[r²SCAN] Ga3IrTi2 (P6_3/mmc): compression modulus = 142 GPa